Simulation summary

Task: estimate the DFT-r2SCAN result for a tetragonal magnesium hydride(110) slab.
Answer: surface energy per unit area 0.57 J/m2

Q: What does r2SCAN+rVV10 give for GaNbTe (P4/nmm)?
A: The calculated electronic band gap is 0.00 eV.

Q: What does r2SCAN+rVV10 give for CaB3C3 (P-62m)?
A: The volumetric mass density is 2.17 g/cm3, the E_compound − E_competing phases is 165 meV/atom, the cohesive energy Ec is 6.51 eV/atom and the density of states at the Fermi level is 0.27 per eV per atom.

Task: estimate the r2SCAN, from the optical spectrum result for MgPo6Te2 (P4/nmm).
Answer: Drude plasma frequency 7.33 eV

Q: What does DFT-PBEsol give for RbRuHgAs (P4/nmm)?
A: The mean atomic volume is 25.9 A^3/atom.

Task: estimate the DFT-HSE06 result for KPt7(CN)15 (C2).
Answer: calculated direct band gap 4.11 eV and calculated band gap in the presence of spin-orbit coupling 3.74 eV

Q: What does DFT-HSE06 give for Na6(CN2)2ClF (P-3m1)?
A: The electronic dielectric constant is 2.45, the lowest zone-center optical phonon frequency is -92 cm⁻¹ and the highest zone-centre vibrational frequency including the LO shift is 2127 cm⁻¹.

Task: estimate the r2SCAN, from the optical spectrum result for LiIn3 (No. 139).
Answer: Drude plasma frequency 7.20 eV

Q: What does DFT-r2SCAN give for YPaIr2Ge4 (No. 71)?
A: The mean atomic volume is 19.1 A^3/atom.

Task: estimate the r2SCAN+rVV10 result for Pd5Tl2Se2 (No. 123).
Answer: mean atomic volume 19.4 A^3/atom

Q: What does r2SCAN+rVV10 give for NaZnP (No. 194)?
A: The static εr is 13.4.

Q: What does AMSET (r2SCAN's bands fitted to HSE06's, with spin-orbit coupling) give for Ag2ZnSiS4 (Pc) (temperature: 300, bands: hse06, carriers: holes, doping: 19)?
A: The hole mobility at 300 K (AMSET) is 19 cm² V⁻¹ s⁻¹, the μh (AMSET, 300 K, second-best axis) is 19 cm² V⁻¹ s⁻¹, the polar optical phonon (POP) fraction of intrinsic hole scattering at 300 K is 92 %, the intrinsic hole–polar-phonon scattering rate at 300 K is 76.9 per ps, the AMSET-calculated mobility at 300 K for a hole concentration of 10¹⁹ cm⁻³ is 20 cm² V⁻¹ s⁻¹ and the p-type conductivity at p = 10¹⁹ cm⁻³ and 300 K (AMSET) is 32 S/cm.